crystal  space group  system  functional  remark  result
Si (silicon)  No. 194  O substituting for Si at the I3-type (T2) stacking fault on the (0001) plane, net charge 0 e  PBEsol on rescaled r2SCAN geometries (VASP)  not checked against measurements  segregation energy (on the site nearest the fault plane, negative if bound) 0.036 eV; segregation energy (on the lowest site near the fault, negative if bound) 0.021 eV
SiC  P63mc  S on Si's site at the double Shockley stacking fault (6,2) on (0001), 4H polytype, Zhdanov numbers counted towards the Si face, charge 0  PBEsol on rescaled r2SCAN geometries (VASP)  not checked against measurements; a lower structure may be missing  segregation energy (on the site nearest the fault plane, negative if bound, from the bulk's cubic site) -0.158 eV; segregation energy (on the site near the fault that is lowest in r2SCAN, but not in this method, negative if bound, from the bulk's cubic site) -0.156 eV